{"compound": "hexagonal HfB2 (hafnium diboride)", "space_group": "No. 191", "system": "shear displacement of 1/3[11-20] across the (0001) slip plane, d = 1.74 Å between the atomic planes on either side of the cut", "method": "LDA on r2SCAN geometries", "remark": "not checked against measurements", "γ_usf, relaxed parallel as well as perpendicular to the slip plane [mJ/m²]": 3308}
{"compound": "(OH + H)/Si(100)-(2×1) with one pair on every dimer and all pairs oriented alike along the row", "system": "band of the Mo-Cl stretch of Cl bonded to Mo (mixed with the skeletal bend at Mo bonded to Cl and three O; one mode per cell) at the reacting site after the step O-H* + MoO2Cl2 → O-MoO2Cl* + HCl, cell area 1.2 nm²", "method": "PBEsol", "remark": "not checked against measurements; the product may have lower forms", "absolute IR intensity A per cell (E-field perpendicular to the surface) [km/mol]": 24}
{"compound": "rhombohedral ZnInGaO4 (indium gallium zinc oxide)", "space_group": "No. 160", "system": "substitutional Sc on the Ga site", "method": "DD-RSH-CAM", "remark": "this charge state isn't settled", "nearest-neighbor Sc-O distance (charge state +2) [Å]": 1.92, "displacement of Sc from the lattice site in charge state +2 [Å]": 0.34, "nearest-neighbor Sc-O distance (charge state +1) [Å]": 1.99, "displacement of Sc from the lattice site in charge state +1 [Å]": 0.00, "nearest-neighbor Sc-O distance (charge state 0) [Å]": 1.99, "displacement of Sc from the lattice site in charge state 0 [Å]": 0.02}
{"compound": "C40 NbSi2", "space_group": "P6222", "system": "r2SCAN structure", "method": "r2SCAN + Boltzmann transport with a constant mean free path", "remark": "this method missed its lab check; the mean Hall coefficient's sign depends on the scattering that is assumed", "low-field Hall coefficient R0 for H ∥ a at T = 295 K [×10⁻¹⁰ m³/C]": 1.18, "initial slope dρ_H/dB of the ordinary Hall resistivity at 295 K for B ∥ c (negative if electron-like) [×10⁻¹⁰ m³/C]": 4.77, "directionally averaged low-field Hall coefficient R0 at T = 295 K [×10⁻¹⁰ m³/C]": 2.37}
{"compound": "amorphous In-Zn mixed oxide with a molar In-to-Zn ratio of 1:5", "system": "O atom (bonded to 4 Zn; 3.05 Å from the defect) at interstitial H (charge -1; as H on metal; nearest metals Zn at 1.6 Å, Zn at 1.7 Å, Zn at 2.7 Å, Zn at 2.8 Å and In at 2.8 Å)", "method": "r2SCAN", "remark": "such values missed their lab check; a learned potential made the glass; usually not the lowest form at this charge", "¹⁷O quadrupole coupling C_Q (eQV_zz/h) [MHz]": 2.32, "electric field gradient asymmetry parameter": 0.67}
{"compound": "α-quartz SiO2(0001) with 9.7 geminal silanols per nm²", "system": "etch step (*O)2Si(OH)2 + HF(g) + HF(g) → (*O)2SiF(OH) + HF(g) + H2O(g) (HF replacing OH, with a second HF as the proton's relay), 1.44 nm² cell", "method": "transition-state theory on rev-vdW-DF2//r2SCAN+rVV10", "remark": "r2SCAN+rVV10 missed its lab check on barriers; the products lie above the transition state", "log10(k/s⁻¹) from the adsorbed state at 25 °C": 0.8, "log10(k/s⁻¹) from the adsorbed state at 250 °C": 5.4, "log10(k/s⁻¹) from the adsorbed state at 600 °C": 7.7}
{"compound": "Σ31 (7-32)[11-2] symmetric tilt grain boundary in fcc Ir", "method": "PBEsol", "remark": "the same calculation in r2SCAN missed its lab check", "interfacial energy of the grain boundary [J m⁻²]": 1.839}
{"compound": "bcc Mo Σ3 (112)[1-10] symmetric tilt grain boundary containing N solute", "system": "A = 0.73 nm² per solute", "method": "RPBE", "remark": "only its sign in r2SCAN was checked against measurements", "Rice-Wang ΔW_sep per solute, most favorable free-surface site on either side of the fracture (< 0 embrittling) [eV]": -0.75}
{"compound": "Pd2Si", "space_group": "P-62m", "system": "N migration by the interstitial mechanism", "method": "RPBE on rescaled r2SCAN geometries", "remark": "not checked against measurements", "[001] migration barrier ΔE_mig without zero-point vibrational energy (ZPVE) [eV]": 1.05, "ZPE-corrected migration barrier in the [001] direction (ZPE from r2SCAN) [eV]": 1.07}
{"compound": "an isolated pair of neutral He and Ne atoms", "system": "lowest electronic state found, relative to the separate atoms", "method": "scalar-relativistic PBE0", "remark": "the same calculation in r2SCAN missed its lab check on noble gases' repulsion below 80 eV", "interatomic potential energy U(r) at r = 1.2 Å [eV]": 4.434, "interatomic potential energy U(r) at r = 1.3 Å [eV]": 2.891, "interatomic potential energy U(r) at r = 1.4 Å [eV]": 1.876, "interatomic potential energy U(r) at r = 1.5 Å [eV]": 1.211, "interatomic potential energy U(r) at r = 1.6 Å [eV]": 0.778, "interatomic potential energy U(r) at r = 1.8 Å [eV]": 0.314}
{"compound": "gas-phase reaction AlCl2(NHtBu) → AlCl2(NH2) + Me2C=CH2", "method": "r2SCAN-D4//PBE0-D3(BJ)", "remark": "not checked against measurements", "enthalpy of reaction at 298 K [kJ/mol]": 57.7}
{"compound": "uncovered (111) face of In2O3 in its bixbyite form", "system": "surface In atom (bonded to 5 O, and to Cl of the adsorbate; 0.9 Å below the adsorbate-free surface's top heavy atom; one of 2 alike) beside reacted MoO2Cl2 (split into ClMoO2 (on In and O) and Cl (on In)), surface coverage 0.56 nm⁻²", "method": "r2SCAN+rVV10", "remark": "other products may be lower", "d_min(In–O) [Å]": 2.11, "largest bonded In–O distance [Å]": 2.22, "bond length between surface In and adsorbate Cl [Å]": 2.73}
{"compound": "amorphous multicomponent oxide with In, Ga and Zn cations in a mole ratio of 1:3:6", "system": "O atom (bonded to 1 In, 1 Ga and 1 Zn; 2.75 Å from the defect) at interstitial H (charge -1; as H on metal; nearest metals Ga at 1.6 Å, In at 2.4 Å, Zn at 2.9 Å, Ga at 2.9 Å and Ga at 3.0 Å)", "method": "r2SCAN", "remark": "not checked against measurements; a learned potential made the glass; usually not the lowest form at this charge; without the cell's charged background, about 0.2 eV higher per unit of positive charge; with the core hole its sign may differ", "initial-state O 1s core-level shift (CLS) from the mean O binding energy in the defect-free film [eV]": -0.27, "initial-state O 1s core-level binding energy shift relative to the same atom in the defect-free structure [eV]": -0.01}
{"compound": "amorphous multicomponent oxide with In, Ga and Zn cations in a mole ratio of 4:1:1", "system": "O atom (of a hydroxyl; neighbours In at 2.12 Å (which has 6 O), In at 2.20 Å (6 O), In at 2.38 Å (6 O); H at 0.984 Å; 0.98 Å from the defect) at interstitial H (charge +1; as a hydroxyl; nearest metals In at 2.7 Å, In at 2.7 Å, In at 2.8 Å, In at 3.0 Å and In at 3.1 Å)", "method": "r2SCAN", "remark": "such values missed their lab check; a learned potential made the glass; the structure isn't a minimum in HSE06; includes a lasting rearrangement of the glass", "¹⁷O quadrupole coupling C_Q (eQV_zz/h) [MHz]": -5.54, "electric field gradient asymmetry parameter": 0.20}
{"compound": "metathesis reaction Al(CH3)2Cl(g) + SiH3N(CH3)2(g) → Al(N(CH3)2)(CH3)Cl(g) + SiH3CH3(g)", "method": "ωB97X-D3(BJ)", "R_Al–C (reacting bond in reactant 1) [Å]": 1.94, "Al–C Mayer bond order in the first reactant (reacting bond)": 1.10, "Hirshfeld atomic charge on aluminum in reactant 1 [e]": 0.58, "r(Si-N) for the reacting bond of reactant 2 [Å]": 1.72, "Si–N Mayer bond order in the second reactant (reacting bond)": 1.11, "Hirshfeld charge at the Si center of the second reactant [e]": 0.34}
{"compound": "initially bare TiN(100), after adsorbing 1.4 O per nm²", "system": "0.71 nm² cell", "method": "r2SCAN+rVV10", "remark": "a rebuilt layer, which a real surface needn't reach", "mean net atomic charge (Bader) of added O with 1 Ti neighbors [e]": -0.95, "⟨d(O–Ti)⟩ for added O bonded to 1 Ti [Å]": 1.633}